DFT results

r2SCAN+rVV10 predicts that monoclinic GaAl$_{3}$B$_{2}$AsP$_{5}$ (Cm, #8) (remark: doubtful: it includes the strain energy of another functional's geometry) has an energy of mixing from GaAl3B2P6 and GaAl3B2As6 in the Cm structure of -6.085 meV/atom.
DFT-PBE gives A15 Mo3Ga (Pm-3n) a density of states within about 0.4 eV of the Fermi level of 0.444 states/eV per atom.